Cs3Mg2F7 [I4/mmm, no. 139] was studied in DFT (r2SCAN), where its bulk modulus B equals 46 GPa.

Within DFT (r2SCAN), the (103) surface of Sc2HfN3 [Immm, no. 71] is found to have a work function Φ of 2.00 eV.